Simulation summary

LaTeCl (No. 129) was studied in an independent-particle absorption spectrum (r²SCAN+D4, shifted to HSE06's gap) (remark: 0.58 eV above the gap), where its photon energy at which absorption reaches 1 per μm equals 1.80 eV.

CaPtH₃ (No. 221) was studied in DFT (r2SCAN), where its formation energy equals -0.61 eV/atom.

Within r²SCAN, for the best-conducting or the mean polarisation, ScCu₂Si₂ (No. 139) (remark: above a zero of ε1 at 0.96 eV that is too damped to count) is found to have an energy of the lowest plasmon for the best-conducting or the mean polarisation of 17.57 eV.

Within DFT (r2SCAN), U₄PdGa₁₂ (No. 229) is found to have a density of 9.84 g/cm³, an energy above competing phases of -48 meV/atom, a cohesive energy of 4.01 eV/atom and a states at Fermi level of 0.34 per eV per atom.

Within hybrid DFT (HSE06), CaAl₂Sb₂ (No. 166) is found to have a computed least direct gap of 1.27 eV.

Within hybrid DFT (HSE06), Cs₃AlF₆ (No. 225) is found to have a computed least direct gap of 8.43 eV, a density of 4.41 g/cm³ and an energy above competing phases of 6 meV/atom.

NaAg₂SbCl₆ (No. 148) (temperature: 300) was studied in self-consistent phonons (a learned potential corrected by PBEsol, on DFT's structure as the potential relaxed it when warm), where its lowest static frequency in the superlattice at 300 K by SCPH in a potential corrected to PBEsol equals 7 cm⁻¹, its static frequency of the softest mode that doubles the cell at 300 K by SCPH in a potential corrected to PBEsol equals 7 cm⁻¹, its static frequency of the lowest optical mode at Γ at 300 K by SCPH in a potential corrected to PBEsol equals 23 cm⁻¹, its static frequency of the lowest optical mode at Γ, if it's polar, at 300 K by SCPH in a potential corrected to PBEsol equals 23 cm⁻¹, its anharmonicity σ at 300 K by SCPH as relaxed by a learned potential corrected to PBEsol equals 0.50 and its volume at 300 K by SCPH in a potential corrected to PBEsol equals 26.58 Å³ per atom.

Within DFT (r2SCAN), ThB₆ (No. 221) is found to have a width of the hyperbolic range of photon energy of 0.00 eV, a chroma C* of 13, a lightness L* of 61, a redness a* of 13, a yellowness b* of 0.00 and a least plasma energy over polarisations of 6.57 eV.

Li₂AlB₄ (No. 166) was studied in DFT (r2SCAN), where its formation energy equals -0.19 eV/atom.

Within DFT-PBEsol, Sr₂TaTcO₆ (No. 225) is found to have a formation energy of -2.65 eV/atom.

Within r²SCAN+rVV10, In₂N (No. 156) is found to have a share of sunlight that a flat surface absorbs of 33 %, a plasmonic quality −ε1/ε2 at 633 nm of 0.00, a reflectance at 633 nm of 69 %, a transmittance of daylight through a film 10 nm thick of 19 % and a contrast of the reflectance between polarisations at 633 nm of 15 points.

InGeSbO6 (P42nm) (temperature: 300, bands: hse06, carriers: holes, doping: 19) was studied in derived from HSE06 and from r²SCAN's bands fitted to HSE06's (with spin-orbit coupling), where its computed band gap with spin-orbit coupling equals 2.74 eV.